Q: What does GGA-PBE give for TaAl in R-3m?
A: The density of states within about 0.2 eV of the Fermi level is 0.641 states/eV per atom.

Task: estimate the GGA-PBE result for Ti4CN3 in Cmmm (ε = +3.6% along [001], all other strain components zero).
Answer: density of states within about 0.2 eV of the Fermi level 0.402 states/eV per atom, energy relative to the unstrained cell 18.91 meV/atom and uniaxial stress, positive in tension 16.83 GPa

Q: What does vdW-DF-C09 give for TiWO4 in Cmmm (shear strain of +1.2% between the [100] and [001] directions)?
A: The density of states within about 0.2 eV of the Fermi level is 0.587 states/eV per atom, the energy relative to the unstrained cell is 0.601 meV/atom and the shear stress is 1.472 GPa.

Task: estimate the WC result for L12 Fe3Pt in Pm-3m.
Answer: density of states within about 0.2 eV of the Fermi level 1.149 states/eV per atom, mean Fermi velocity 3.082 10⁵ m/s, spin polarisation near the Fermi level -54.29 % and largest spin moment on one atom 2.727 μB
In experiments on it, the ordered moment is 2.7 μB (Cu3Au type, for Fe, 4.2 K, atomically ordered).

Task: estimate the rSCAN result for MoSi in Cmmm.
Answer: density of states within about 0.2 eV of the Fermi level 0.650 states/eV per atom

Q: What does GGA-PBEsol give for Cd2SeTe in R-3m ((0001) in-plane biaxial strain of -2.4%)?
A: The density of states within about 0.2 eV of the Fermi level is 0.278 states/eV per atom, the mean Fermi velocity is 5.714 10⁵ m/s, the energy relative to the unstrained cell is 8.588 meV/atom and the mean in-plane stress, positive in tension is -2.304 GPa.

Task: estimate the LDA result for IrNb in P4/mmm.
Answer: density of states within about 0.2 eV of the Fermi level 0.805 states/eV per atom and mean Fermi velocity 6.267 10⁵ m/s

Task: estimate the LDA result for Nb2CN in R-3m (+3.6% biaxial strain in (0001), no Poisson relaxation).
Answer: density of states within about 0.2 eV of the Fermi level 0.476 states/eV per atom, energy relative to the unstrained cell 59.79 meV/atom and mean in-plane stress, positive in tension 23.50 GPa

Q: What does GGA-PBEsol give for TaN in P63mc (under 8 GPa pressure)?
A: The density of states within about 0.2 eV of the Fermi level is 0.208 states/eV per atom.

Q: What does GGA-PBEsol give for CuPt-ordered GaInSb2?
A: The density of states within about 0.2 eV of the Fermi level is 0.022 states/eV per atom.

Q: What does GGA-PBE give for Ni2GeSi in Pmc21 ((001) in-plane biaxial strain of -2.4%)?
A: The density of states within about 0.2 eV of the Fermi level is 0.265 states/eV per atom.

Q: What does GGA-PBEsol give for AgIrPt2 in C2/m?
A: The density of states within about 0.2 eV of the Fermi level is 1.356 states/eV per atom and the mean Fermi velocity is 2.743 10⁵ m/s.